Computed values

Formula; Case; Theory; Remark; Result
α-cristobalite SiO2(101) with 4.9 single silanols per nm²; "reaction B-O-H* + TiCl4 → B-O-TiCl3* + HCl (next cycle's ligand exchange; following O-H* + BCl3 → O-BCl2* + HCl and then O-BCl2* + H2O → O-BCl(OH)* + HCl and then O-BCl(OH)* + H2O → O-B(OH)2* + HCl; the grafted B is bonded to one O of the surface), 1.63 nm² cell"; transition-state theory on rev-vdW-DF2//r²SCAN+rVV10; r2SCAN+rVV10 missed its lab check on barriers; "log10 k for the surface reaction of the adsorbed reactant (k in s⁻¹, 300 °C) 7.8; log10 k for the surface reaction of the adsorbed reactant (k in s⁻¹, 400 °C) 8.6"
β-Si3N4(0001) with 6.0 NH2 and 6.0 NH per nm²; "etch step (*N)ZrF3 + HF(g) → *NH + ZrF4(g) (HF breaking the last Zr-N back bond; once the site has reacted with 2 HF; Zr in place of the reacting Si atom; the site also has a dative bond to *NH2), 1.50 nm² cell"; transition-state theory on r²SCAN+rVV10; "this method missed its lab check on barriers; the products lie above the transition state"; "log₁₀ of the surface reaction rate constant k (s⁻¹) from the adsorbed state at 25 °C -4.9; log₁₀ of the surface reaction rate constant k (s⁻¹) from the adsorbed state at 250 °C 2.6; log₁₀ of the surface reaction rate constant k (s⁻¹) from the adsorbed state at 600 °C 6.6"